Calculations on RbZn2Br5 [No. 5] with r2SCAN+D3(BJ) (remark: doubtful: it includes the strain energy of another functional's geometry) yield a formation energy per atom of -1.45 eV per atom.
With SevenNet-l3i5 (machine-learned potential), we obtain for SnGe4S5 [C2/m] a cell volume per atom of 21.3 Å³/atom.
With AM05, we obtain for Cd5ZnS3Se3 [No. 156] (ε_biax = -2.25% in the (10-10) plane) a calculated direct gap E_g,dir of 0.837 eV.
Calculations on P8Se11S [No. 1] with r2SCAN+D3(BJ) yield a length of lattice vector a of 4.419 Å, a lattice parameter b of 9.885 Å, a cell length c of 11.39 Å, a ρ_calc of 3.832 g/cm³ and a nearest-neighbor distance averaged over all atoms of 2.258 Å.
With r²SCAN, we obtain for Mg2V2O7 [P-1] (-3% biaxial strain in the (001) plane) (remark: doubtful) a directional harmonic mean hole mass ⟨1/m_h*⟩⁻¹ of 3.071 m_e.
Calculations on Ti4AlGaC2 [P-6m2] with DFT-LDA yield a calculated band gap E_g of 0.00 eV.
Calculations on MgGe2 [No. 136] with r2SCAN+rVV10 yield a ρ_calc of 3.742 g/cm³, a nearest-neighbor distance averaged over all atoms of 2.381 Å, a length of lattice vector a of 5.287 Å, a cell length c of 5.384 Å and an average distance from the Ge site to its first coordination shell of 2.270 Å.
With PET-OMat-S (machine-learned potential), we obtain for MgNbVO6 [Cm] a softest optical mode frequency at q = 0 (negative if unstable) of 89.81 cm-1.
With revPBE0, we obtain for Ag2MgSiSeTe3 [No. 8] a calculated direct gap E_g,dir of 2.103 eV.
Calculations on NaRuO3 [No. 167] with WC (remark: not the ground state) yield a total magnetic moment per atom of 0.12 μB/atom.
With GAM, we obtain for Hg4ZnSeTe4 [No. 160] (uniaxially strained by +0.5% along [0001]) (remark: doubtful: the differences between the cells may be largely numerical noise or rounding) an E_strain of 0.059 meV per atom.
With SevenNet-l3i5 (machine-learned potential), we obtain for Cd4ZnSe3STe [No. 5] (C2 configuration, 50% heteroatomic pairs) a transverse acoustic velocity v_T in polycrystalline form of 1.686 km/s and a Debye temperature from elastic constants of 183.9 K.